NaYSe₂ (sodium yttrium selenide) (space group R-3m); r2SCAN+rVV10, averaged at 300 K; mean hole mass: 0.82 mₑ
double perovskite Ba₂CdWO₆; a calculation of effective masses (r2SCAN on HSE06's structure, without spin-orbit coupling); mean hole mass: 0.84 mₑ; density-of-states mass of the electrons: 3.94 mₑ; electron mass in the lightest direction: 1.87 mₑ; electron mass in the heaviest direction: 1.87 mₑ; electrons' distance to the next band at their edge: 0.92 eV; density-of-states mass of the holes: 9.14 mₑ
NaSrSb (sodium strontium antimonide) (space group Pnma); a calculation of effective masses (r2SCAN on HSE06's structure, without spin-orbit coupling); mean hole mass: 0.67 mₑ; density-of-states mass of the electrons: 1.37 mₑ; electron mass in the lightest direction: 0.40 mₑ; electron mass in the heaviest direction: 1.52 mₑ; electrons' distance to the next band at their edge: 0.00 eV; density-of-states mass of the holes: 1.03 mₑ
K2RhInH6 (space group R3m); a calculation of effective masses (r2SCAN on HSE06's structure, without spin-orbit coupling); mean hole mass: 3.04 mₑ; density-of-states mass of the electrons: 1.19 mₑ; electron mass in the lightest direction: 0.45 mₑ; electron mass in the heaviest direction: 0.68 mₑ; electrons' distance to the next band at their edge: 2.19 eV; density-of-states mass of the holes: 8.62 mₑ
3R-ZrCl₂; r2SCAN, averaged at 300 K; mean hole mass: 0.70 mₑ
rock-salt CaTe; r2SCAN, averaged at 300 K; mean hole mass: 0.61 mₑ
NaCaYSe₃ (sodium calcium yttrium selenide) (space group Imm2); r2SCAN+rVV10, averaged at 300 K; mean hole mass: 0.65 mₑ
AgCd₂InSe₄ (silver cadmium indium selenide) (space group Pmn2₁); r2SCAN+rVV10, averaged at 300 K; mean hole mass: 1.01 mₑ
SrCa₂MgSi₂ (strontium calcium magnesium silicide) (space group Pmc2₁); r2SCAN+rVV10, averaged at 300 K; mean hole mass: 0.45 mₑ
delafossite CuGaO₂ (space group R-3m); r2SCAN, averaged at 300 K; mean hole mass: 2.097 mₑ
NbVO₅ (niobium vanadium oxide) (space group Cmcm); r2SCAN+rVV10, averaged at 300 K; mean hole mass: 4.72 mₑ
BiNbO₄ (bismuth niobium oxide) (space group C2/c); r2SCAN, averaged at 300 K; mean hole mass: 0.89 mₑ
In2GaAlO6 (space group P-6m2); a calculation of effective masses (r2SCAN on HSE06's structure, without spin-orbit coupling); mean hole mass: 3.95 mₑ; density-of-states mass of the electrons: 0.27 mₑ; electron mass in the lightest direction: 0.27 mₑ; electron mass in the heaviest direction: 0.28 mₑ; electrons' distance to the next band at their edge: 2.20 eV; density-of-states mass of the holes: 12.51 mₑ
Ba₉HfSn₈O₂₇ (barium hafnium tin oxide) (space group R-3); r2SCAN, averaged at 300 K; mean hole mass: 2.08 mₑ
BiBO3 (space group R-3c); r2SCAN, averaged at 300 K; mean hole mass: 0.78 mₑ
LiIn₂SbO₆ (space group Pmn2₁); r2SCAN, averaged at 300 K; mean hole mass: 2.49 mₑ
ordered SnSe₀.₅S₀.₅ (space group R3m); r2SCAN, averaged at 300 K; mean hole mass: 0.22 mₑ
Ca₂FeN₂ (calcium iron nitride) (space group C2/m); r2SCAN, averaged at 300 K; mean hole mass: 2.26 mₑ
KFe₂AsSe (space group Amm2); r2SCAN, averaged at 300 K; mean hole mass: 10.22 mₑ
SrZnSn2O6 (space group R3); a calculation of effective masses (r2SCAN on HSE06's structure, without spin-orbit coupling); mean hole mass: 5.35 mₑ; density-of-states mass of the electrons: 0.36 mₑ; electron mass in the lightest direction: 0.33 mₑ; electron mass in the heaviest direction: 0.46 mₑ; electrons' distance to the next band at their edge: 3.76 eV; density-of-states mass of the holes: 14.47 mₑ
MoSeS (space group P-6m2); r2SCAN+D4, averaged at 300 K; mean hole mass: 0.85 mₑ
NaAuO₂ (sodium gold oxide) (space group Cmcm); r2SCAN, averaged at 300 K; mean hole mass: 2.22 mₑ
LiCa₃Cu₂As₃ (lithium calcium copper arsenide) (space group Amm2); r2SCAN, averaged at 300 K; mean hole mass: 0.25 mₑ
Sr2ScTaO6 (space group I4/m); a calculation of effective masses (r2SCAN on HSE06's structure, without spin-orbit coupling); mean hole mass: 2.27 mₑ; density-of-states mass of the electrons: 1.93 mₑ; electron mass in the lightest direction: 0.50 mₑ; electron mass in the heaviest direction: 0.98 mₑ; electrons' distance to the next band at their edge: 0.00 eV; density-of-states mass of the holes: 8.17 mₑ
PbBr₂ (lead bromide) (space group Pnnm); r2SCAN+rVV10, averaged at 300 K; mean hole mass: 1.02 mₑ
GeSiAsH (space group Pnma); r2SCAN+D4, averaged at 300 K; mean hole mass: 0.32 mₑ
BaTeO₃ (space group Ama2); r2SCAN, averaged at 300 K; mean hole mass: 1.53 mₑ
monoclinic ZnAs₂; a calculation of effective masses (r2SCAN on HSE06's structure, without spin-orbit coupling); mean hole mass: 0.32 mₑ; density-of-states mass of the electrons: 0.17 mₑ; electron mass in the lightest direction: 0.10 mₑ; electron mass in the heaviest direction: 0.29 mₑ; electrons' distance to the next band at their edge: 0.58 eV; density-of-states mass of the holes: 0.80 mₑ [observed: hole mass 2.45 m_e (monoclinic), electron mass 0.35 m_e (monoclinic)]
CaIn₂Te₃I₂ (space group P3m1); r2SCAN+rVV10, averaged at 300 K; mean hole mass: 0.65 mₑ
Ba₃H₄S₅ (space group P-3m1); a calculation of effective masses (r2SCAN on HSE06+D3's structure, without spin-orbit coupling); mean hole mass: 2.70 mₑ; density-of-states mass of the electrons: 2.00 mₑ; electron mass in the lightest direction: 0.71 mₑ; electron mass in the heaviest direction: 1.95 mₑ; electrons' distance to the next band at their edge: 0.78 eV; density-of-states mass of the holes: 4.02 mₑ
Na₂BaSbH (space group P4/mmm); r2SCAN+rVV10, averaged at 300 K; mean hole mass: 0.34 mₑ
ordered BSe₀.₅S₀.₅ (space group P3m1); r2SCAN, averaged at 300 K; mean hole mass: 0.75 mₑ